We ran PBEsol on GaN:Lu (41.7 cat%), layered hexagonal structure with the layers fixed flat (cell and ions relaxed to zero stress, single Ga₂₈Lu₂₀N₄₈ SQS cell) (remark: not checked against measurements) and found that its relative energy with respect to the wurtzite phase is 161.2 meV per formula unit.

When GaN:Lu (4.17 cat%), layered hexagonal structure with the layers fixed flat (cell and ions relaxed to zero stress, single Ga₄₆Lu₂N₄₈ SQS cell) is calculated with HSE06 on r2SCAN+rVV10 geometries (remark: not checked against measurements), the relative energy with respect to the wurtzite phase is 455.7 meV per formula unit.

When Mg-Ta co-doped h-BN-like AlN (33.3% Mg, 16.7% Ta of cation sites), constrained to be planar (cell and ions relaxed to zero stress, single Al₂₄Mg₁₆Ta₈N₄₈ SQS cell) is calculated with r2SCAN+rVV10 (remark: not checked against measurements), the relative energy with respect to the wurtzite phase is -12.2 meV per formula unit.

When layered hexagonal (held flat) Zn0.67Mg0.33O with Ga on 12.5% of the cation sites and compensating vacancies on 6.25% of the cation sites (stress-free, one quasi-random Zn23Mg16Ga6O48 cell) is calculated with r2SCAN+rVV10 (remark: not checked against measurements), the relative energy with respect to the wurtzite phase is 1.4 meV per formula unit.